Cd2BaCs2Te4(010) surface [C2/m], t_film = 4.7 Å / HSE06 hybrid DFT / electron affinity: 1.99 eV